| Compound | Symmetry | Case | Functional | Remark | Result |
|---|---|---|---|---|---|
| intermetallic Fe2CoNi | No. 47 | - | r2SCAN | - | density of states within about 0.2 eV of the Fermi energy 0.795 states/eV per atom; mean carrier speed at the Fermi energy 3.591 10⁵ m/s; spin polarisation of the electronic states near the Fermi level -67.45 %; largest on-site spin moment 2.804 μB |
| La2Au6Al | P-3m1 | (11-20) surface, 12.5 Å film | HSE12 | - | density of states within about 0.2 eV of the Fermi energy 0.334 states/eV per atom |
| intermetallic Ca5Mg4Y (110) surface | No. 123 | 5.5 Å film | PBEsol | doubtful | density of states within about 0.2 eV of the Fermi energy 1.085 states/eV per atom |
| intermetallic CaSc4Zn5 (101) surface | No. 123 | 13.2 Å film | r²SCAN+D3(BJ) | - | density of states within about 0.2 eV of the Fermi energy 0.847 states/eV per atom |
| intermetallic Ni4Cu3Al (100) surface | No. 139 | 3.6 Å film | HSE12s | - | density of states within about 0.2 eV of the Fermi energy 0.330 states/eV per atom |
| intermetallic BaZn2Bi2 | No. 164 | - | r2SCAN | - | density of states within about 0.2 eV of the Fermi energy 0.064 states/eV per atom |
| lanthanum rhodium germanide LaRhGe | No. 109 | (110) slab, 6.1 Å film | r2SCAN | - | density of states within about 0.2 eV of the Fermi energy 0.748 states/eV per atom |
| intermetallic MoCo3Al2 (110) surface | No. 123 | 9.7 Å film | PBEsol | - | density of states within about 0.2 eV of the Fermi energy 0.765 states/eV per atom |